First-principles data

C$_{17}$H$_{12}$Cl$_2$N$_2$O$_2$Pb (space group P-1) was studied in r²SCAN+rVV10, where its energy spacing of the two uppermost valence bands equals 0.12 eV.
Within r²SCAN+rVV10, ordered In$_{0.5}$Al$_{0.5}$S (space group C2/m) is found to have an energy spacing of the two uppermost valence bands of 1.03 eV.
Within r2SCAN meta-GGA, KLiS (space group P4/nmm) is found to have an energy spacing of the two uppermost valence bands of 0.00 eV.
Within r2SCAN meta-GGA, HfOS (space group P213) is found to have an energy spacing of the two uppermost valence bands of 0.00 eV.
RbCdGeP2 (space group P-1) was studied in r²SCAN+rVV10, where its energy spacing of the two uppermost valence bands equals 0.34 eV.
Within r²SCAN+rVV10, AsCl$_{12}$Cs$_4$In (space group P4/mmm) is found to have an energy spacing of the two uppermost valence bands of 0.08 eV.
Within r2SCAN meta-GGA, AgHgO$_4$P (space group Fdd2) is found to have an energy spacing of the two uppermost valence bands of 0.18 eV.
BBrCdF$_4$ (space group C2/m) was studied in r²SCAN+rVV10, where its energy spacing of the two uppermost valence bands equals 0.00 eV.
Within r2SCAN meta-GGA, LaAsO3 (space group P21/m) is found to have an energy spacing of the two uppermost valence bands of 0.08 eV.
Within r2SCAN meta-GGA, GaO$_2$Rb (space group I-42d) is found to have an energy spacing of the two uppermost valence bands of 0.00 eV.
Within r2SCAN meta-GGA, CuInO$_3$SSr$_2$ (space group P4/nmm) is found to have an energy spacing of the two uppermost valence bands of 0.00 eV.
RhSbO4 (space group P21/c) was studied in r2SCAN meta-GGA, where its energy spacing of the two uppermost valence bands equals 0.58 eV.
Within r²SCAN+rVV10, C$_4$H$_6$F$_4$O$_2$ (space group P2$_1$/c) is found to have an energy spacing of the two uppermost valence bands of 0.00 eV.
C$_9$H$_5$Cl$_2$NO (space group P2/c) was studied in r²SCAN+rVV10, where its energy spacing of the two uppermost valence bands equals 0.00 eV.
Within r2SCAN meta-GGA, Pr3NbO7 (space group Cmcm) is found to have an energy spacing of the two uppermost valence bands of 0.03 eV.
Within r²SCAN+rVV10, Cl$_6$GaNa$_2$Y (space group R3) is found to have an energy spacing of the two uppermost valence bands of 1.45 eV.